{"compound": "MgBe3Te4", "space_group": "No. 215", "method": "DFT-r2SCAN", "enthalpy of formation [eV atom⁻¹]": -0.55}